{"compound": "tetragonal MgSrBa2", "space_group": "P4mm", "method": "DFT (r2SCAN)", "net magnetic moment μ [μB per atom]": 0.06}
{"compound": "orthorhombic In2Ir2RhY3Ge", "space_group": "Amm2", "method": "DFT (r2SCAN)", "main component Vzz of the EFG tensor at Rh [×10²¹ V/m²]": -4.74, "(Vxx − Vyy)/Vzz at the Rh site": 0.80, "main component Vzz of the EFG tensor at In [×10²¹ V/m²]": 3.60, "(Vxx − Vyy)/Vzz at the In site": 0.90, "magnitude of the In quadrupole coupling constant [MHz]": 67.3, "highest ν_NQR(In) [MHz]": 10.4}
{"compound": "hexagonal Mn12Th2P7", "space_group": "P-6", "method": "DFT (r2SCAN)", "6d orbital population per Th atom (occupied states)": 3.1, "centre of gravity of the occupied Th 6d states with respect to the Fermi energy [eV]": -3.46, "5f orbital population per Th atom (occupied states)": 0.7, "centre of gravity of the occupied Th 5f states with respect to the Fermi energy [eV]": -2.10, "3d orbital population per Mn atom (occupied states)": 5.8, "centre of gravity of the occupied Mn 3d states with respect to the Fermi energy [eV]": -2.72}
{"compound": "C3H10Mn2N2Se2", "space_group": "Cmc21", "method": "hybrid DFT (HSE06)", "calculated direct band gap [eV]": 3.98}